Simulation summary

Ag2I3Tl (Cmcm, No. 63), Se_I (2-fold site), 1 in every 12 substituted
functional: MACE-MPA-0 (machine-learned potential)
energy of substitution: 0.82 eV

Ga3InS2Te2 (P3m1, No. 156), Sb_Te (site 2 of 2), 1 in every 8 substituted
functional: revPBE+D3(BJ)
remark: doubtful: it includes the strain energy of another functional's geometry
energy of substitution: 1.27 eV

HfSSe, I_Se (site 1 of 3) in a sheet, 1 in every 9 substituted
functional: DFT-LDA
energy of substitution: -0.10 eV

Ge5SiN8 (R-3m), B substituting for Ge (4-fold site), 1 in 10
functional: SCAN
remark: doubtful: it includes the strain energy of another functional's geometry
energy of substitution: 2.05 eV